Q: What does transition-state theory on optB88-vdW//r2SCAN+rVV10 give for the reaction NMe3 → C3H8N* + H* (by C-H scission; NMe3 = trimethylamine) on bare Mo(110) surface (in-plane cell area 1.12 nm², pressure of the gas 10 Pa) (remark: r2SCAN+rVV10 missed its lab check on sticking probabilities)?
A: The Arrhenius activation energy for reaction from the adsorbed state (250 °C) is 0.53 eV, the log k (base 10, k in s⁻¹) for the surface reaction from the adsorbed state at 250 °C is 7.4, the log10 of the reverse rate constant in s⁻¹ at 250 °C is 0.9 and the log10 of the reactive sticking probability at 250 °C is 0.0.

Q: What does transition-state theory on rev-vdW-DF2//r2SCAN+rVV10 give for the reaction O-H* + MoO2Cl2 → O-MoO2Cl* + HCl at a full inhibitor layer of (diethylamino)trimethylsilane (bound by SiMe3(NEt2) + H* → SiC3H9* + C4H11N; 2.7 per nm²), less one molecule per cell, on amorphous Al2O3 with 7.2 OH/nm² (in-plane cell area 1.11 nm², pressure of the gas 10 Pa) (remark: not checked against measurements; one patch of a glass that a learned potential made; the slab has a lower form; with estimated vibrations)?
A: The Arrhenius activation energy for reaction from the adsorbed state (400 °C) is 1.07 eV, the log k (base 10, k in s⁻¹) for the surface reaction from the adsorbed state at 400 °C is 5.2, the log10 of the reverse rate constant in s⁻¹ at 400 °C is 8.5, the Arrhenius activation energy of the gaseous product's desorption step, 400 °C is 0.33 eV, the log10 of the desorption rate constant of the gaseous product in s⁻¹ at 400 °C is 13.1 and the log10 of the reactive sticking probability at 400 °C is -5.5.

Task: estimate the transition-state theory on r2SCAN+rVV10 result for the reaction AlMe3 → C3H8Al* + H* (by C-H scission; AlMe3 = trimethylaluminium) at a full inhibitor layer of acetic acid (bound by AcOH → C2H3O2* + ½ H2; 7.4 per nm²), less one molecule per cell, on bare W(110) surface (in-plane cell area 1.48 nm², pressure of the gas 10 Pa) (remark: not checked against measurements; the inhibitors move aside, over an unknown barrier; with estimated vibrations).
Answer: Arrhenius activation energy for reaction from the adsorbed state (250 °C) 0.70 eV, log10 of the prefactor of the reaction from the adsorbed state in s⁻¹ at 250 °C 13.1, log k (base 10, k in s⁻¹) for the surface reaction from the adsorbed state at 250 °C 6.4, log10 of the reverse rate constant in s⁻¹ at 250 °C 6.5 and log10 of the reactive sticking probability at 250 °C -8.6

Q: What does transition-state theory on optB88-vdW//r2SCAN+rVV10 give for the reaction Hf(NMe2)4 → C8H23HfN4* + H* (by C-H scission; Hf(NMe2)4 = tetrakis(dimethylamido)hafnium) at a full inhibitor layer of pyridine (bound by pyridine → C5H4N* + ½ H2; 4.7 per nm²) on bare Cu(111) surface (in-plane cell area 1.48 nm², pressure of the gas 10 Pa) (remark: not checked against measurements; the inhibitors move aside, over an unknown barrier; with estimated vibrations)?
A: The Arrhenius activation energy for reaction from the adsorbed state (250 °C) is 2.69 eV, the log k (base 10, k in s⁻¹) for the surface reaction from the adsorbed state at 250 °C is -16.0 and the log10 of the reactive sticking probability at 250 °C is -28.3.

Task: estimate the transition-state theory on optB88-vdW//r2SCAN+rVV10 result for the reaction Ru(dmbd)(CO)3 → Ru(dmbd)(CO)2* + CO* (Ru(dmbd)(CO)3 = tricarbonyl(2,3-dimethylbutadiene)ruthenium) at a full inhibitor layer of acetylacetone (enol) (bound by Hacac → C5H7O2* + ½ H2; 3.4 per nm²) on pristine TiN(100) (in-plane cell area 1.78 nm², pressure of the gas 10 Pa) (remark: not checked against measurements; from a constrained structure, not a true saddle; its electronic state is in doubt; with estimated vibrations).
Answer: Arrhenius activation energy for reaction from the adsorbed state (250 °C) 3.77 eV and log k (base 10, k in s⁻¹) for the surface reaction from the adsorbed state at 250 °C -24.5

Task: estimate the transition-state theory on rev-vdW-DF2//r2SCAN+rVV10 result for the reaction O-H* + SiH(NMe2)3 → O-SiH(NMe2)2* + HNMe2 (SiH(NMe2)3 = tris(dimethylamino)silane) at a full inhibitor layer of (dimethylamino)trimethylsilane (bound by SiMe3(NMe2) + H* → SiC3H9* + C2H7N; 2.8 per nm²), less one molecule per cell, on amorphous SiO2 with 4.1 OH per nm² (1.45 nm² cell, gas at 10 Pa) (remark: not checked against measurements; a higher saddle may lie on the way; an unconfirmed saddle; one patch of a glass that a learned potential made; the slab has a lower form; with estimated vibrations).
Answer: Arrhenius activation energy for reaction from the adsorbed state (250 °C) 0.94 eV, log k (base 10, k in s⁻¹) for the surface reaction from the adsorbed state at 250 °C 2.2 and log10 of the reactive sticking probability at 250 °C -11.2

Q: What does transition-state theory on ωB97M-V//r2SCAN+rVV10 give for the reaction O-H* + Ru(EtCp)(NC4H4) → O-Ru(EtCp)* + pyrrole (Ru(EtCp)(NC4H4) = (ethylcyclopentadienyl)(pyrrolyl)ruthenium) on amorphous HfO2 with 6.7 OH/nm² (in-plane cell area 1.19 nm², pressure of the gas 10 Pa) (remark: r2SCAN+rVV10 missed its lab check on sticking probabilities; one patch of a glass that a learned potential made)?
A: The Arrhenius activation energy for reaction from the adsorbed state (250 °C) is 1.98 eV, the log k (base 10, k in s⁻¹) for the surface reaction from the adsorbed state at 250 °C is -6.7, the log10 of the reverse rate constant in s⁻¹ at 250 °C is 12.4 and the log10 of the reactive sticking probability at 250 °C is -7.2.

Task: estimate the transition-state theory on optB88-vdW//r2SCAN+rVV10 result for the reaction HfCl4 → HfCl3* + Cl* at a full inhibitor layer of N,N-dimethylaniline (bound by PhNMe2 → C8H10N* + ½ H2; 1.9 per nm²), less one molecule per cell, on bare Ru(0001) surface (in-plane cell area 1.57 nm², pressure of the gas 10 Pa) (remark: not checked against measurements; from a constrained structure, not a true saddle; with estimated vibrations).
Answer: Arrhenius activation energy for reaction from the adsorbed state (250 °C) 0.14 eV, log k (base 10, k in s⁻¹) for the surface reaction from the adsorbed state at 250 °C 11.8, log10 of the reverse rate constant in s⁻¹ at 250 °C 12.6 and log10(r_fwd / s⁻¹) per site at 250 °C, reverse reaction neglected 4.1

Task: estimate the transition-state theory on ωB97M-V//r2SCAN+rVV10 result for the reaction Ru(chd)(CO)3 → Ru(chd)(CO)2* + CO (Ru(chd)(CO)3 = tricarbonyl(1,3-cyclohexadiene)ruthenium) at a full inhibitor layer of butanal (bound by butanal → C4H8O*; 0.9 per nm²) on NH2/NH-terminated amorphous Si3N4 (4.3 NH2/nm², 4.3 NH/nm²) (in-plane cell area 1.16 nm², pressure of the gas 10 Pa) (remark: not checked against measurements; an unconfirmed saddle; its edge-sharing tetrahedra may be unusually reactive; one patch of a glass that a learned potential made; the slab has a lower form; with estimated vibrations).
Answer: Arrhenius activation energy for reaction from the adsorbed state (250 °C) 1.62 eV, log k (base 10, k in s⁻¹) for the surface reaction from the adsorbed state at 250 °C -2.5, log10 of the reverse rate constant in s⁻¹ at 250 °C 2.9 and log10 of the reactive sticking probability at 250 °C -13.1

Task: estimate the transition-state theory on rev-vdW-DF2//r2SCAN+rVV10 result for the reaction CoCp(CO)2 → C7H4CoO2* + H* (by C-H scission; CoCp(CO)2 = dicarbonyl(cyclopentadienyl)cobalt) on Cu2O(100) with a bridging OH density of 5.6 nm⁻², as a model of the native oxide on Cu (in-plane cell area 1.43 nm², pressure of the gas 10 Pa) (remark: this method missed its lab check on sticking probabilities; with estimated vibrations).
Answer: Arrhenius activation energy for reaction from the adsorbed state (250 °C) 1.22 eV, log k (base 10, k in s⁻¹) for the surface reaction from the adsorbed state at 250 °C 0.7, log10 of the reverse rate constant in s⁻¹ at 250 °C -0.3 and log10(r_fwd / s⁻¹) per site at 250 °C, reverse reaction neglected -7.0